Simulation summary

Compound; Space group; Case; Functional; Remark; Result
CaPtPdGa2 (1 0 0); P4/nmm, tetragonal; 4.1 Å thick layer; DFT-r2SCAN; -; "mean nearest-neighbor separation 2.575 Å; vertical distance between the film's topmost and bottommost nuclei 2.627 Å; separation of the closest pair of atoms 2.472 Å"
Hf3RhCu2; -; (110) film, about 9 Å thick ({110} on the underlying cubic axes), with Au for the outermost Cu; DFT-PBEsol; -; "mean nearest-neighbor separation 2.731 Å; thickness excluding van der Waals radii 7.230 Å; minimum distance d_min from a substitution site to any atom in the rest of the slab 2.751 Å"
NbMo2Al8; -; (100) film, about 14 Å thick (on the ordered crystal's own axes), with Ti for the outermost Al; DFT-PBEsol; -; "mean nearest-neighbor separation 2.642 Å; thickness excluding van der Waals radii 13.25 Å; minimum distance d_min from a substitution site to any atom in the rest of the slab 2.700 Å"
Li2Ba2SbBi (11-20); P-6m2, hexagonal; 4.9 Å thick layer; DFT-HSE06; -; "mean nearest-neighbor separation 2.919 Å; vertical distance between the film's topmost and bottommost nuclei 2.698 Å; separation of the closest pair of atoms 2.646 Å"
SrAuBi (1 1 0); F-43m, cubic; 10.0 Å thick layer; DFT-PBEsol; -; "mean nearest-neighbor separation 2.949 Å; vertical distance between the film's topmost and bottommost nuclei 7.716 Å; separation of the closest pair of atoms 2.893 Å"
Zn3S2Se; P3m1; (11-20) surface, 5.8 Å film; DFT-r2SCAN; -; "mean nearest-neighbor separation 2.297 Å; vertical distance between the film's topmost and bottommost nuclei 4.351 Å; separation of the closest pair of atoms 2.251 Å"
MgHf2Zr (1 1 0); P4mm, tetragonal; 6.6 Å thick layer; DFT-r2SCAN; -; "mean nearest-neighbor separation 3.047 Å; vertical distance between the film's topmost and bottommost nuclei 4.399 Å; separation of the closest pair of atoms 2.990 Å"
Sr2Cu3Al6; -; (10-10) film, about 13 Å thick (on the ordered crystal's own axes), with Ag for the outermost Cu; DFT-PBEsol; -; "mean nearest-neighbor separation 2.613 Å; thickness excluding van der Waals radii 11.73 Å; minimum distance d_min from a substitution site to any atom in the rest of the slab 2.492 Å"
CaHfN2 (11-20); R-3m, rhombohedral; 11.4 Å thick layer; DFT-r2SCAN; -; "mean nearest-neighbor separation 2.208 Å; vertical distance between the film's topmost and bottommost nuclei 10.09 Å; separation of the closest pair of atoms 2.050 Å"
Co5Pt6Cu; -; (010) film, t_film ≈ 11 Å, surface ∥ parent {110}_tet, Ni replacing the outermost Co; DFT-PBEsol; -; "mean nearest-neighbor separation 2.570 Å; thickness excluding van der Waals radii 9.420 Å; minimum distance d_min from a substitution site to any atom in the rest of the slab 2.536 Å"
Ag (3 1 1); Fm-3m, cubic; 4.9 Å thick layer; DFT-r2SCAN; -; "mean nearest-neighbor separation 2.788 Å; vertical distance between the film's topmost and bottommost nuclei 3.400 Å; separation of the closest pair of atoms 2.788 Å"
Y5AsSb4; I4/mmm; (100) surface, 8.6 Å film; DFT-r2SCAN; -; "mean nearest-neighbor separation 2.965 Å; vertical distance between the film's topmost and bottommost nuclei 7.079 Å; separation of the closest pair of atoms 2.812 Å"
BaRhIrSn2; I-4m2; (100) surface, 8.9 Å film; DFT-r2SCAN; -; "mean nearest-neighbor separation 2.741 Å; vertical distance between the film's topmost and bottommost nuclei 7.486 Å; separation of the closest pair of atoms 2.538 Å"
Mg2AgGaS4 (1 0 0); I-42m, tetragonal; 11.4 Å thick layer; DFT-r2SCAN; -; "mean nearest-neighbor separation 2.312 Å; vertical distance between the film's topmost and bottommost nuclei 11.67 Å; separation of the closest pair of atoms 2.189 Å"
NbCo (0 0 1); Pnma, orthorhombic; 7.5 Å thick layer; DFT-r2SCAN; -; "mean nearest-neighbor separation 2.414 Å; vertical distance between the film's topmost and bottommost nuclei 5.833 Å; separation of the closest pair of atoms 2.318 Å"
Mg2SnSiAs4 (1 0 0); I-4, tetragonal; 9.0 Å thick layer; DFT-HSE06; -; "mean nearest-neighbor separation 2.473 Å; vertical distance between the film's topmost and bottommost nuclei 9.026 Å; separation of the closest pair of atoms 2.348 Å"
Mg2AuAg; Fm-3m; (110) surface, 11.5 Å film; DFT-r2SCAN; -; "mean nearest-neighbor separation 2.800 Å; vertical distance between the film's topmost and bottommost nuclei 9.388 Å; separation of the closest pair of atoms 2.733 Å"
MgCd4Se2Te3 (0 1 0); Cm, monoclinic; 6.7 Å thick layer; DFT-HSE06; -; "mean nearest-neighbor separation 2.650 Å; vertical distance between the film's topmost and bottommost nuclei 4.995 Å; separation of the closest pair of atoms 2.506 Å"
TlPO3 (0 0 1); P2_1/c, monoclinic; 6.0 Å thick layer; DFT-HSE06; -; "mean nearest-neighbor separation 1.759 Å; vertical distance between the film's topmost and bottommost nuclei 4.107 Å; separation of the closest pair of atoms 1.476 Å"
Heusler DyPd2Sn (1 1 0); -; 7.1 Å thick layer; DFT-PBEsol; -; "mean nearest-neighbor separation 2.792 Å; vertical distance between the film's topmost and bottommost nuclei 5.074 Å; separation of the closest pair of atoms 2.711 Å"
TaCoTe2; P21/c; sheet, 1 layer; r2SCAN+D3(BJ); -; "mean nearest-neighbor separation 2.527 Å; thickness excluding van der Waals radii 4.609 Å; unit-cell edge length a 6.284 Å; lattice parameter b 7.709 Å"
La2RuSi (11-20); R3m, rhombohedral; 6.3 Å thick layer; DFT-r2SCAN; -; "mean nearest-neighbor separation 2.568 Å; vertical distance between the film's topmost and bottommost nuclei 4.665 Å; separation of the closest pair of atoms 2.354 Å"
ThAu2In; Fm-3m; (110) surface, 5.0 Å film; DFT-r2SCAN; -; "mean nearest-neighbor separation 2.985 Å; vertical distance between the film's topmost and bottommost nuclei 3.119 Å; separation of the closest pair of atoms 2.917 Å"
ilmenite-type ZnGeO3 (10-11); R-3, rhombohedral; 12.4 Å thick layer; DFT-HSE06; -; "mean nearest-neighbor separation 1.840 Å; vertical distance between the film's topmost and bottommost nuclei 12.12 Å; separation of the closest pair of atoms 1.709 Å"
Ti3Co5Al2 (1 1 0); P4/mmm, tetragonal; 6.2 Å thick layer; DFT-r2SCAN; doubtful; "mean nearest-neighbor separation 2.466 Å; vertical distance between the film's topmost and bottommost nuclei 4.296 Å; separation of the closest pair of atoms 2.390 Å"
Mn3Si4 (0 0 1); I4/mmm, tetragonal; 9.2 Å thick layer; DFT-r2SCAN; -; "mean nearest-neighbor separation 2.359 Å; vertical distance between the film's topmost and bottommost nuclei 7.666 Å; separation of the closest pair of atoms 2.315 Å"
USi; Pnma; (010) surface, 5.2 Å film; DFT-PBEsol; -; "mean nearest-neighbor separation 2.468 Å; vertical distance between the film's topmost and bottommost nuclei 3.823 Å; separation of the closest pair of atoms 2.401 Å"
LaPtAuAl2; -; (100) film, approximately 9 Å thick, indexed in the ordered unit cell, with Mg on the outermost Al sites; DFT-PBEsol; -; "mean nearest-neighbor separation 2.636 Å; thickness excluding van der Waals radii 7.586 Å; minimum distance d_min from a substitution site to any atom in the rest of the slab 2.666 Å"
Gd3CuO6 (1 1 0); P-1, triclinic; 11.8 Å thick layer; DFT-PBEsol; doubtful: the cells may differ in a second way, such as a distortion that only some of them made, so their differences needn't come from the stated change; "mean nearest-neighbor separation 2.030 Å; vertical distance between the film's topmost and bottommost nuclei 10.64 Å; separation of the closest pair of atoms 1.832 Å"
Mg5Y (1 0 1); P4/mmm, tetragonal; 16.7 Å thick layer; DFT-r2SCAN; -; "mean nearest-neighbor separation 3.099 Å; vertical distance between the film's topmost and bottommost nuclei 15.57 Å; separation of the closest pair of atoms 3.003 Å"
Ta4NbC5; -; (001) film, about 9 Å thick, with V for the outermost Ta; DFT-PBEsol; -; "mean nearest-neighbor separation 2.055 Å; thickness excluding van der Waals radii 6.545 Å; minimum distance d_min from a substitution site to any atom in the rest of the slab 1.941 Å"
Ti2PtCuAl2; P-6m2; (11-20) surface, 8.7 Å film; DFT-r2SCAN; -; "mean nearest-neighbor separation 2.567 Å; vertical distance between the film's topmost and bottommost nuclei 7.007 Å; separation of the closest pair of atoms 2.432 Å"